* YRh5 (20-21) surface (P6/mmm, #191): r²SCAN work function 4.26 eV
* Ta4Rh3 (20-21) surface (P6/mmm, #191): r²SCAN work function 4.29 eV
* CaCu5-type YCu5 (P6/mmm), (30-31) surface: r²SCAN work function 3.85 eV
* La2OsPtAl2 (010) surface (Pmc2_1, #26): r²SCAN work function 2.70 eV
* Sc2Pt2SnSb (P-4m2), (110) surface: r²SCAN work function 4.23 eV
* V3Ni10Zn (001) surface (C2/m, #12), no spin: r²SCAN work function 4.68 eV
* Co3SbTe2 (Cmcm), (100) surface: r²SCAN work function 4.75 eV
* Cu2NiIn (021) surface (Cmcm, #63), no spin: r²SCAN work function 4.42 eV
* face-centered cubic Tl (100) surface: r²SCAN work function 3.52 eV [expt.: Tl (P63/mmc): work function = 4.02 eV]
* MoPt2-type WPt2 (013) surface: GGA-PBEsol work function 5.34 eV
* Tl3Nb2Se4 (0001) surface (R-3m, #166): r²SCAN+rVV10 work function 3.52 eV
* Sc2HfTaOs4 (R-3m), (11-20) surface: r²SCAN work function 4.43 eV
* HfTi2Si6 (103) surface (Cmcm, #63): r²SCAN work function 4.22 eV
* marcasite-type RuAs2 (Pnnm), (101) surface: r²SCAN work function 4.85 eV
* LaAuAl3 (110) surface (I4mm, #107): r²SCAN work function 3.84 eV
* HfTi4N6 (001) surface (Cmcm, #63): r²SCAN work function 4.18 eV